| compound | system | functional | remark | result |
|---|---|---|---|---|
| unsupported 2-cation-layer HfO2 (001) slab cleaved from the monoclinic P21/c phase | bare surfaces | r²SCAN+rVV10 | not checked against measurements; it may have no barrier to the lower form; only metastable | mean cation–anion bond length in cation layer 1 (numbered from the higher-vacuum-level side) 2.060 Å; mean cation–anion bond length in cation layer 2 (numbered from the higher-vacuum-level side) 2.044 Å |
| a free-standing (001) film of 8 cation layers cut from tetragonal (P42/nmc) Hf0.5Zr0.5O2 | indexed on a 3.6 × 3.6 × 5.2 Å cell, Hf and Zr in alternate planes, with 2 × (O replaced by 2 F) on each face per 26 Å² cell | r²SCAN+rVV10 | not checked against measurements; the film left that phase as it relaxed, and what it became depends on the search | layer-averaged bond length for cation layer 1 (layer 1 outermost, both faces averaged) 2.149 Å; layer-averaged bond length for cation layer 2 (layer 1 outermost, both faces averaged) 2.140 Å; layer-averaged bond length for cation layer 3 (layer 1 outermost, both faces averaged) 2.160 Å; layer-averaged bond length for cation layer 4 (layer 1 outermost, both faces averaged) 2.155 Å |
| a free-standing (100) film of 6 cation layers cut from antipolar orthorhombic (Pbca) ZrO2 | indexed on a 10.1 × 5.3 × 5.1 Å cell, at +3% biaxial strain, bare | r²SCAN+rVV10 | not checked against measurements; it may have no barrier to the lower form; only metastable | layer-averaged bond length for cation layer 1 (layer 1 outermost, both faces averaged) 2.088 Å; layer-averaged bond length for cation layer 2 (layer 1 outermost, both faces averaged) 2.169 Å; layer-averaged bond length for cation layer 3 (layer 1 outermost, both faces averaged) 2.174 Å |